Crystal & Case & Functional & Remark & Elastic modulus C11 [GPa] & Elastic modulus C22 [GPa] & Elastic modulus C33 [GPa] & Elastic modulus C23 [GPa] & Elastic modulus C13 [GPa] & Elastic modulus C12 [GPa] \\
\hline
ZrO$_{2}$ (Pca2₁) & coherently strained (001) film, -1% biaxial, single ferroelectric domain, 1-axis long, 3-axis parallel to the fluorite-referenced polarization & DFT (r2SCAN) & not checked against measurements & 402 & 395 & 396 & 137 & 120 & 166 \\